DFT results

NbCoPtSi2 [No. 119] | MACE-MPA-0 (machine-learned potential) | mean atomic volume: 14 Å³/atom
Na2PS3 [C2/m], neutral Na vacancy (site 2 of 2), 36-atom cell | PBEsol | mean radial displacement of the defect's first coordination shell (positive outward): 0.009 Å | maximum change in position of a host atom: 0.254 Å
SnGeO4 [P-421m], (001) surface, 6.1 Å film | PBE | CBM depth below vacuum: 6.4 eV
Mg2CdHg3Te6 [No. 5] | PET-MAD-S 1.6+D3(BJ) (machine-learned potential) | mean atomic volume: 34 Å³/atom
Sb2Se3 [Pnma] | r2SCAN+D4 | computed energy gap: 1.0 eV [measured: band gap 1.2 eV (orthorhombic)]
In3GaAsSb3 [No. 25], neutral Vac(Ga) center, pure-element reservoirs, 32-atom supercell | PBE (remark: doubtful: it includes the strain energy of another functional's geometry) | ΔEf: 1.9 eV
TiAlSi [No. 43] | r2SCAN | lattice constant a: 4.928 Å | lattice parameter b: 8.852 Å | lattice parameter c: 8.364 Å | density: 3.748 g/cc | mean distance to the closest neighbouring atom: 2.619 Å | average bond length from Al to its 10 closest atoms: 2.744 Å
CuAg2TaS2Te2 [Cmm2] | PBE | direction-averaged hole mass mh (harmonic mean): 0.565 m0 | alloy formation enthalpy from the Cmm2 parent compounds Cu3TaS2Te2 and Ag3TaS2Te2: -7.586 meV atom⁻¹
ordered Ga0.2Al0.8Sb(100) surface [No. 44], 8.7 Å thin film | PBE+D3 | CBM depth below vacuum: 4.0 eV
MnNiAl2 [P4/mmm], (110) surface, 5.9 Å film | rev-vdW-DF2 | computed energy gap: 0.0 eV
zinc-blende CdS(110) surface, 6.2 Å thin film | LDA | CBM depth below vacuum: 4.0 eV [measured: CdS (P63mc): electron affinity 4.5 eV]
ordered In0.5Al0.5P [No. 8] | PBE | average bond length from Al to its 4 closest atoms: 2.399 Å